formula & symmetry & system & method & remark & result \\
\hline
CoNiCu3 & R3m, #160 & (11-20) face, 6.2 Å thin film & AM05 & doubtful: it includes the strain energy of another functional's geometry & surface energy 2.6 J/m² \\
TaNbW2C3 & R3m & - & DFT-r2SCAN & - & density of states within about 0.4 eV of the Fermi level 0.432 states/eV per atom \\
Mg3RhZn8 & R3m, #160 & - & SCAN+rVV10 & doubtful: it includes the strain energy of another functional's geometry & formation energy -0.3 eV per atom \\
IrPt6Pd & P4/mmm & neutral Pd vacancy, 32-atom cell, from the pure elements & DFT-r2SCAN & - & formation energy 0.9 eV \\